Calculated properties

| formula | system | functional | remark | Ru 3d5/2 core-level binding energy relative to E_F (calibrated against one experimental peak) [eV] | E_B(Ru 3d5/2) − E_B(substrate Ru 3d5/2) [eV] |
|---|---|---|---|---|---|
| 0.25 ML O(hcp)/Ru(0001)-(2×2) | surface Ru atom (bonded to 9 Ru, and to 2 C of the adsorbate; 1.2 Å below the adsorbate-free surface's top heavy atom) beside intact adsorbed CpH, surface coverage 0.99 nm⁻² | PBEsol ΔSCF on r²SCAN+rVV10 geometries | its lab check passed, but had no case like this; a bond of the surface opens | 279.85 | -0.14 |